RPBE//rev-vdW-DF2 run on AlH3(N(CH3)3) adsorbed on Al-terminated θ-CuAl2(001) precovered with 8.2 Cl per nm², 1.46 nm² cell (remark: the same calculation in rev-vdW-DF2 missed its lab check on clean surfaces; the surface itself rearranges; it binds differently on the clean surface) finished: adsorption energy difference from the bare surface (positive if weaker) = 0.41 eV
RPBE//rev-vdW-DF2 run on Al(CH₃)₃ on Al-precovered Ru(0001) (13.8 Al/nm²), 1.02 nm² cell (remark: the same calculation in rev-vdW-DF2 missed its lab check on clean surfaces; an adsorbed state may be short-lived; it binds differently on the clean surface) finished: adsorption energy difference from the bare surface (positive if weaker) = 0.53 eV
RPBE//rev-vdW-DF2 run on Co(tmeda)Cl adsorbed on Co/Si-terminated CoSi(100) precovered with 16.6 Si per nm², 1.56 nm² cell, tmeda: tetramethylethylenediamine (remark: the same calculation in rev-vdW-DF2 missed its lab check on clean surfaces; an adsorbed state may be short-lived; it binds differently on the clean surface) finished: adsorption energy difference from the bare surface (positive if weaker) = -0.29 eV
r²SCAN+rVV10//rev-vdW-DF2 run on MoF₆ on H-precovered Mo(110) (10.7 H/nm²), 1.12 nm² cell (remark: the same calculation in rev-vdW-DF2 missed its lab check on clean surfaces; a bond is so stretched that an adsorbate may be little more than its pieces; an adsorbed state may be short-lived; a ligand has nearly left the adsorbed molecule; it binds differently on the clean surface) finished: adsorption energy difference from the bare surface (positive if weaker) = 0.63 eV
optB88-vdW//rev-vdW-DF2 run on O₂ adsorbate on Ir(111) precovered with acetylacetonate (acac) at an areal density of 3.1 nm⁻², 1.61 nm² cell, acac: acetylacetonate (remark: the same calculation in rev-vdW-DF2 missed its lab check on clean surfaces; the layer rearranges into a lower form than its reference; an adsorbed state may be short-lived; the layer has a lower arrangement that the search missed; the search may have missed a lower arrangement of the layer; the clean surface's cell may differ in width) finished: adsorption energy difference from the bare surface (positive if weaker) = 0.12 eV
optB88-vdW//rev-vdW-DF2 run on Ni(CO)4 adsorbed on Al/Ni-terminated NiAl(110) precovered with 4.3 C2H5 per nm², 0.94 nm² cell (remark: the same calculation in rev-vdW-DF2 missed its lab check on clean surfaces; it binds differently on the clean surface) finished: adsorption energy difference from the bare surface (positive if weaker) = 0.26 eV
r²SCAN+rVV10//rev-vdW-DF2 run on O atom adsorbed on Rh(111) at an O precoverage of 10.2 nm⁻², 1.57 nm² cell (remark: the same calculation in rev-vdW-DF2 missed its lab check on clean surfaces; the slab's lower magnetic state isn't used; the clean surface's cell may differ in width) finished: adsorption energy difference from the bare surface (positive if weaker) = 0.84 eV
r²SCAN+rVV10//rev-vdW-DF2 run on Ni(CH2CHCH2)Cp adsorbed on Ni/Si-terminated NiSi(111) precovered with 13.0 Si per nm², 1.16 nm² cell (remark: the same calculation in rev-vdW-DF2 missed its lab check on clean surfaces; it binds differently on the clean surface) finished: adsorption energy difference from the bare surface (positive if weaker) = 1.55 eV
optB88-vdW//rev-vdW-DF2 run on atomic Cl adsorbed on Si-terminated MnP-type RhSi(011) (axes b < a < c) precovered with 3.8 (Cp) per nm², 1.58 nm² cell (remark: the same calculation in rev-vdW-DF2 missed its lab check on clean surfaces; the layer rearranges into a higher form than its reference, and a lower one may exist; the search may have missed a lower arrangement of the layer; the clean surface's cell may differ in width) finished: adsorption energy difference from the bare surface (positive if weaker) = 0.56 eV
r²SCAN+rVV10//rev-vdW-DF2 run on SiCl2SiCl3 adsorbed on Si-terminated CoSi2(111) precovered with 2.0 Co(Cp) per nm², 1.49 nm² cell (remark: the same calculation in rev-vdW-DF2 missed its lab check on clean surfaces; the clean surface's cell may differ in width) finished: adsorption energy difference from the bare surface (positive if weaker) = -0.43 eV
r²SCAN+rVV10//rev-vdW-DF2 run on Al(CH3CH(CH2)CH3)3 adsorbed on Al-terminated RuAl(100) precovered with 14.9 Al per nm², 1.61 nm² cell (remark: the same calculation in rev-vdW-DF2 missed its lab check on clean surfaces; an adsorbed state may be short-lived; the layer is metastable; it binds differently on the clean surface) finished: adsorption energy difference from the bare surface (positive if weaker) = 0.51 eV